Simulation summary

| Formula | Space group | Case | Functional | Remark | Result |
|---|---|---|---|---|---|
| NiY6I10 | No. 2 | point defect Te_I (site 2 of 5), 5% Te doping | r2SCAN meta-GGA | - | net spin magnetisation per cell 1 μ_B; maximum local spin moment 0.070 μ_B |
| W3TaS4Se4 | No. 8 | point defect Sb_Se (site 4 of 4), substitution level 1/8 | optB86b-vdW | doubtful: it includes the strain energy of another functional's geometry | energy of substitution 1.9 eV |
| MgPt2Si2 | C2/m | (010) surface, 6.8 Å film | r2SCAN+SOC | - | workfunction 4.7 eV |
| Mo2WNb | No. 216 | point defect Ti_W, substitution level 1/8 | BEEF-vdW | doubtful: it includes the strain energy of another functional's geometry | energy of substitution -0.2 eV |